compound & space group & method & result \\
\hline
Na$_{2}$Ca$_{3}$NpS$_{6}$ & C2/m, monoclinic & r²SCAN & calculated minimum vertical gap between the valence and conduction bands 1.60 eV; calculated E$_{g}$ (with SOC) 1.41 eV \\
Sr$_{3}$TiO$_{5}$ & I4/mcm, tetragonal & GW (G0W0 from r2SCAN) & calculated energy gap 5.49 eV \\
Ni$_{2}$PdTe$_{6}$ & P$\bar{3}$1m, trigonal & r2SCAN+rVV10 & average net Bader charge per Ni atom 0.09 e; average net Bader charge per Pd atom -0.19 e; average net Bader charge per Te atom 0.00 e \\
NpAm$_{2}$O$_{6}$ & P$\bar{3}$m1, trigonal & r2SCAN+U & calculated energy gap 0.00 eV \\
K₃NdAs₂S₈ & C2/c & r2SCAN+rVV10 & ratio of bulk modulus to shear modulus 1.79; longitudinal sound velocity 3.37 km s⁻¹; transverse elastic wave velocity v$_{t}$ 1.91 km s⁻¹; Debye velocity 2.12 km s⁻¹; θ$_{Debye}$ 210 K; minimum lattice thermal conductivity κ$_{min}$ 0.44 W/(m K) \\
RbGeTaSe$_{5}$ & P$\bar{1}$, triclinic & r2SCAN+rVV10 & first-neighbor distance r(Ge–Se) 2.33 Å; first-neighbor distance r(Ta–Se) 2.45 Å; first-neighbor distance r(Rb–Se) 3.50 Å \\
V4AuC2As & P-6m2 & r²SCAN & DOS at E$_{F}$ 0.67 per eV per atom \\
ScMgGaSn & Pmmm, orthorhombic & r²SCAN & interband ε$_{2}$ at 3 eV 12; interband ε$_{2}$ at 5 eV 9.8 \\